Simulation summary

Crystal  Space group  System  Theory  Remark  Result
orthorhombic dimolybdenum carbide  #60  Si at the Mo position  r²SCAN  -  Bader charge on Si 1.41 e; magnetic moment on the Si atom 0 Bohr magnetons; V_rel -3.3 Å^3; d_min(Si-C) 2.00 Å; d_min(Si-Mo) 2.56 Å
hydroxylated α-Al2O3(0001) surface with 15.3 bridging OH groups per nm²  -  Si atom (in Cl2Si; bonded to 2 Cl, and to 3 O of the surface) of the adsorbed product of the step O-H* + O-SiCl3* → (O)2SiCl2* + HCl (earlier: SiCl4 binds at O-H and loses Cl as HCl), adsorption density 0.73 nm⁻²  r2SCAN on r2SCAN+rVV10 geometries  the product may have lower forms  ground-state q_Bader(Si) 3.06 e; final-state Bader charge of Si, including the core-hole charge 2.78 e; ΔN_Bader of the adsorbate (core-hole state minus ground state, overestimates charge transfer) 0.59
4H-silicon carbide  -  complex of B at the C position and Cl at the C position, 4H, charge 0, sites C[4 Si, 1.88–1.90 Å] and C[4 Si, 1.89 Å]  r²SCAN  -  Si Bader charge (one atom, 3.7 Å from the defect center) 1.95 e; C Bader charge (one atom, 3.9 Å from the defect center) -2.74 e; q_Bader(C) averaged over 3 atoms 4.1 Å from the defect center -2.74 e; Bader charge on a single C atom at 4.5 Å from the defect centre, the lower of 2 distinct values there -2.81 e; C QTAIM charge (single atom, 4.5 Å from the defect centre, higher-valued of 2 site types there) -2.75 e; C Bader charge (one atom, 4.7 Å from the defect center) -2.73 e
bare (100)-oriented germanium surface with asymmetric dimers in a primitive (2×2) pattern  -  Si atom (in SiH3; bonded to 3 H, and to Ge of the surface) of the adsorbed product of the step SiH3(NiPr2) → SiH3* + NiPr2*, adsorption density 0.78 nm⁻²  r2SCAN on r2SCAN+rVV10 geometries  the product may have lower forms  ground-state q_Bader(Si) 2.05 e; final-state Bader charge of Si, including the core-hole charge 1.14 e; ΔN_Bader of the adsorbate (core-hole state minus ground state, overestimates charge transfer) 0.74
Si(100)(2×1) with 0.5 ML NH2 and 0.5 ML H paired on each dimer, with NH2 confined to one side of the row  -  Si atom (bonded to 4 F, and to N of the surface) of intact adsorbed SiF4, adsorption density 0.85 nm⁻²  r2SCAN on r2SCAN+rVV10 geometries  -  ground-state q_Bader(Si) 3.26 e; final-state Bader charge of Si, including the core-hole charge 3.46 e; ΔN_Bader of the adsorbate (core-hole state minus ground state, overestimates charge transfer) 0.31
clean h-La2O3(0001) surface  -  Si atom (in SiH3; bonded to 3 H, and to 2 La of the surface) of reacted Si2H6 (split into SiH3 (on O) and SiH3 (on La)), adsorption density 0.83 nm⁻²  r2SCAN on r2SCAN+rVV10 geometries  other products may be lower; a little less sure, as it converged slowly  final-state Bader charge of Si, including the core-hole charge 0.87 e; ΔN_Bader of the adsorbate (core-hole state minus ground state, overestimates charge transfer) 0.25
(100)-oriented Si0.5Ge0.5 with a bare surface (tilted dimers, p(2×2) superstructure)  -  surface Si atom (bonded to 3 Ge, and to O of the adsorbate; 1.6 Å below the adsorbate-free surface's top heavy atom) beside reacted N2O (split into N2 (with no bond to the surface) and O (on Si)), adsorption density 0.82 nm⁻²  r2SCAN on r2SCAN+rVV10 geometries  one random arrangement of the alloy; other products may be lower  ground-state q_Bader(Si) 1.06 e; final-state Bader charge of Si, including the core-hole charge 0.36 e
hydroxylated m-HfO2(-111) with terminal and bridging OH coverages of 2.3 and 2.3 nm⁻²  -  Si atom (bonded to 2 F, and to O and Hf of the surface) of intact adsorbed SiF2, adsorption density 0.76 nm⁻²  r2SCAN on r2SCAN+rVV10 geometries  -  ground-state q_Bader(Si) 1.84 e; final-state Bader charge of Si, including the core-hole charge 2.14 e; ΔN_Bader of the adsorbate (core-hole state minus ground state, overestimates charge transfer) 0.46
α-cristobalite SiO2(101) with 4.9 single silanols per nm²  -  Si atom (in ClH3NSi; bonded to H, N and Cl, and to O of the surface) of the adsorbed product of the step O-SiHCl2* + NH3 → O-SiHCl(NH2)* + HCl (earlier: SiHCl3 binds at O-H and loses Cl as HCl), coverage 0.61 per nm²  r2SCAN on r2SCAN+rVV10 geometries  the product may have lower forms  ground-state q_Bader(Si) 2.97 e; final-state Bader charge of Si, including the core-hole charge 2.71 e; ΔN_Bader of the adsorbate (core-hole state minus ground state, overestimates charge transfer) 0.23
cubic silver  #225  vacancy-mediated migration of Si, substitutional on the Ag site, paired with V_Ag  r²SCAN  -  Bader charge on Si at the saddle point 0.22 e; magnetic moment of Si at the transition state 0 Bohr magnetons; saddle-point relaxation volume -5.7 Å^3; shortest Si–Ag separation in the transition-state geometry 2.53 Å
distorted cubic TaN(100) without adsorbates  -  Si atom (bonded to H and 3 C) of intact adsorbed SiHMe3, adsorption density 0.65 nm⁻²  r2SCAN on r2SCAN+rVV10 geometries  the thin slab distorts; the surface is metastable, as it has a lower form; at best metastable, as a reacted form is lower  ground-state q_Bader(Si) 2.76 e
OH/H-terminated AlN(10-10) (one OH on each top-layer Al, one H on each top-layer N)  -  Si atom (bonded to 2 H and 2 Cl, and to O of the surface) of intact adsorbed SiH2Cl2, adsorption density 1.08 nm⁻²  r2SCAN on r2SCAN+rVV10 geometries  the surface is metastable, as it has a lower form  ground-state q_Bader(Si) 2.79 e; final-state Bader charge of Si, including the core-hole charge 2.12 e; ΔN_Bader of the adsorbate (core-hole state minus ground state, overestimates charge transfer) 0.23
bare TiN(100) surface  -  Si atom (bonded to 3 H, and to 2 Ti of the surface) of intact adsorbed SiH3, adsorption density 0.86 nm⁻²  r2SCAN on r2SCAN+rVV10 geometries  -  ground-state q_Bader(Si) 1.48 e; final-state Bader charge of Si, including the core-hole charge 0.89 e; ΔN_Bader of the adsorbate (core-hole state minus ground state, overestimates charge transfer) 0.62
an extra Si atom in amorphous Ni50Ta50  -  relaxed from the largest voids, mean over sites  r²SCAN  a learned potential made the glass  q_Bader(Si) at the energy minimum -0.57 e; Bader volume of Si at its equilibrium site 14.4 Å^3; local moment on the Si atom at its resting site 0 Bohr magnetons; minimum interatomic distance to Si at its resting site 2.25 Å
bare Cu(111)  -  Si atom (in a molecule with no bond to the surface; bonded to C and 3 Cl) of intact adsorbed Si(nPr)Cl3, coverage 1.14 per nm²  r2SCAN on r2SCAN+rVV10 geometries  at best metastable, as a reacted form is lower; a charge-transfer final state, so the main line may lie higher  final-state Bader charge of Si, including the core-hole charge 1.92 e; ΔN_Bader of the adsorbate (core-hole state minus ground state, overestimates charge transfer) 0.60